At the HSE06@PBE level, 2H-AuAlO2 in P63/mmc (+1% biaxial strain in the (0001) plane, other dimensions held) shows a calculated lowest direct bandgap of 2.521 eV.